monoclinic HfO2, Y-Nb pair (YHf–NbHf), charge -1, spin 1/2, about C1 symmetry, nucleus: Nb with 7 O at 2.00 to 2.26 Å, part of the defect and with the most spin by HSE06 (remark: not checked against measurements) → ⁹³Nb NQCC -116 MHz, asymmetry parameter η 0.88